Simulation summary

| Crystal | Symmetry | System | Functional | Remark | E_form [eV] |
|---|---|---|---|---|---|
| Nb4VC2N3 | Amm2 | neutral v_Nb center (site 2 of 4), 50-atom supercell, referenced to the pure elements | PBEsol | - | 3.3 |
| Zr-Sn-Bi compound Zr6SnBi2 | P31m | neutral Bi_Zr center (4-fold site), 27-atom supercell, referenced to the pure elements | HSE06 | doubtful: it includes the strain energy of another functional's geometry | 2.5 |
| Hg5ZnTe6 (mercury zinc telluride) | P3m1 | neutral V_Hg center (site 4 of 5), 48-atom supercell, referenced to the pure elements | LDA | doubtful: it includes the strain energy of another functional's geometry | 1.7 |
| Mg-Cu-Zn compound MgCu3Zn9 | P-1 | neutral V_Cu center (next to 2 Cu and 8 Zn), 26-atom supercell, referenced to the pure elements | PET-OMat-S (machine-learned potential) | - | 0.6 |
| TiTaNb2Co8 | P-4m2 | neutral Nb-on-Co antisite (site 2 of 2), 24-atom cell, from the pure elements | r²SCAN | doubtful | 0.7 |
| Cs2NbClI5 | I4mm | neutral V_Cl center, 36-atom supercell, referenced to the pure elements | r²SCAN+SOC | doubtful: it includes the strain energy of another functional's geometry | 2.9 |
| AuSb2F12 | P-1 | neutral V_F center (site 3 of 6), 30-atom supercell, referenced to the pure elements | rVV10 | doubtful: a missing or small moment may come from starting with too little spin, or none | 2.6 |
| SrNiH6 | R-3m | neutral H interstitial, 32-atom cell, from the pure elements | r²SCAN | - | 1.3 |
| Ba-Sr compound Ba2Sr7 | P-31m | neutral H_i center, Ba-rich environment, 27 atoms per supercell | optPBE-vdW | doubtful: it includes the strain energy of another functional's geometry | -0.9 |
| CaCu11Si (calcium copper silicide) | P-1 | neutral V_Cu center (next to 1 Ca, 12 Cu and 1 Si), 26-atom supercell, referenced to the pure elements | HSE06 | doubtful: it includes the strain energy of another functional's geometry | 0.8 |
| Ti-W-Al compound TiWAl6 | C2/m | neutral N_i center, 24-atom supercell, referenced to the pure elements | LDA | doubtful: it includes the strain energy of another functional's geometry | -0.5 |
| ordered Ga0.625Al0.375P0.25As0.75 | Pm | neutral V_P center (next to 2 Al and 2 Ga), 32-atom supercell, referenced to the pure elements | HSE06 | doubtful: it includes the strain energy of another functional's geometry | 3.8 |
| LaTiGe3 | P63/mmc | neutral Ge vacancy, 30-atom cell, from the pure elements | PBEsol | - | 2.2 |
| CsCdVCl6 | P312 | neutral H interstitial, 27-atom cell, from the pure elements | PBEsol | - | 0.7 |
| ZrNi3Ge2Si2 | Pm | neutral V_Si center (10-fold site), 32-atom supercell, referenced to the pure elements | r²SCAN | doubtful: a label or description may not fit the structure that was computed | 0.7 |
| Ca2LaCu4Ga2 | C2/m | neutral Ca vacancy, 27-atom cell, from the pure elements | HSE06 | doubtful: it includes the strain energy of another functional's geometry | 2.0 |
| MgCd2HgTe4 | Pm | neutral Mg interstitial, 32-atom cell, from the pure elements | vdW-DF2 | doubtful: it includes the strain energy of another functional's geometry | 0.2 |
| arsenic telluride | - | neutral As_Te center (6-fold site) in a sheet, As-rich environment, 35 atoms per supercell | PBEsol | doubtful | 0.8 |
| YAgSnTe3 (yttrium silver tin telluride) | P2_1/m | neutral V_Te center (next to 2 Sn and 3 Y), 24-atom supercell, referenced to the pure elements | vdW-DF-cx | doubtful: it includes the strain energy of another functional's geometry | 3.4 |
| LuCu2Si2 (lutetium copper silicide) | I4/mmm | neutral Cu_Si center, 25-atom supercell, referenced to the pure elements | HSE06 | doubtful: it includes the strain energy of another functional's geometry | 1.2 |
| ordered Cd0.6Zn0.4Se0.8Te0.2 | R3m | neutral V_Zn center (next to 4 Se), 40-atom supercell, referenced to the pure elements | PET-OMat-S (machine-learned potential) | - | 2.6 |
| Ta4WC2N3 | Cm | neutral C-on-N antisite (site 1 of 3), 30-atom cell, from the pure elements | HSE06 | doubtful: it includes the strain energy of another functional's geometry | 2.1 |
| Ga6P2As3Sb | Pmm2 | neutral V_P center, 24-atom supercell, referenced to the pure elements | r²SCAN+D3(BJ) | - | 3.5 |
| Ba3MgFe2O9 (barium magnesium iron oxide) | P-3m1 | neutral V_O center (next to 2 Fe), 30-atom supercell, referenced to the pure elements | GAM | doubtful: it includes the strain energy of another functional's geometry | -0.4 |
| La-Zr-Pd compound LaZrPd6 | P4/mmm | neutral V_Pd center (next to 8 Pd and 4 Zr), 32-atom supercell, referenced to the pure elements | r²SCAN | - | 2.2 |
| Nb2CuAl3 | R-3m | neutral Al vacancy, 24-atom cell, from the pure elements | PBEsol | - | 3.0 |
| ordered Ta0.5Nb2.5VC2 | Pm | neutral v_V center (site 1 of 2), 24-atom supercell, referenced to the pure elements | r²SCAN | - | 4.5 |
| La-Ag-Sn compound La5AgSn2 | I4/mmm | neutral La_Ag center, 32-atom supercell, referenced to the pure elements | r²SCAN+SOC | doubtful: it includes the strain energy of another functional's geometry | -0.7 |
| SrMg2N2 (strontium magnesium nitride) | P4mm | neutral N_i center, 30-atom supercell, referenced to the pure elements | r²SCAN | - | 0.7 |
| Hf-Cu-Zn compound HfCu4Zn | F-43m | neutral Hf_Cu center, 24-atom supercell, referenced to the pure elements | PBEsol | - | 2.3 |
| Ca-Au compound CaAu2 | Imma | neutral V_Ca center, Ca-rich environment, 24 atoms per supercell | PBEsol | - | 3.4 |
| Sc-Zr-Ru-Ag compound ScZrRuAg | P4mm | neutral V_Zr center, 32-atom supercell, referenced to the pure elements | PET-OMat-S (machine-learned potential) | - | 1.8 |